Computed values

## gaseous Co(CO)3(NO)
ωB97M-V//PBE0-D3(BJ) results
remark: spin-contaminated
energy of the triplet relative to the broken-symmetry singlet: 85.3 kJ/mol